First-principles data

formula  method  remark  work function of the parted electrode [eV]  unrelaxed work of separation [J/m²]
Cu₃Al/HfO₂ interface  r2SCAN  a learned potential made the glass  4.304  1.531
Ga₃Co/Al₂O₃ interface  r2SCAN  a learned potential made the glass  4.218  0.709
crystalline Ir₃Pd/ZrO₂ interface, with 4.5 interfacial O atoms per nm²  r2SCAN  a learned potential made the glass  6.280  2.016
crystalline Ta₃Ag/Al₂O₃ interface, with 7 interfacial O atoms per nm²  r2SCAN  a learned potential made the glass  4.599  1.922
crystalline MoTa/ZrO₂ interface, with 7 interfacial O atoms per nm²  r2SCAN  a learned potential made the glass  5.278  2.796
crystalline Nb₃Ru/Al₂O₃ interface  r2SCAN  a learned potential made the glass  4.399  2.659
Be3Mo on amorphous Al2O3  r2SCAN  a learned potential made the glass  4.014  2.639
crystalline MoW on amorphous HfO2 with 2 O/nm² between them  r2SCAN  a learned potential made the glass  4.962  2.726
Mo₃Co/ZrO₂ interface  r2SCAN  a learned potential made the glass  4.131  2.816
Cu/HfSiO₄ interface  r2SCAN  a learned potential made the glass  4.282  0.787
W3Hf on amorphous HfSiO4  r2SCAN  a learned potential made the glass  3.533  2.499
Zr₃Zn/HfO₂ interface  r2SCAN  a learned potential made the glass  3.395  3.330